Mn-Rh-Be compound MnRhBe$_2$ (Fm$\bar{3}$m, no. 225)
functional: phonons alone in PBEsol, with the spins held in order, at 300 K
electron MFP for e-ph scattering ℓ$_e$-ph(300 K): 21.3 nm
resistivity due to electron-phonon scattering at 300 K: 5.90 micro-ohm cm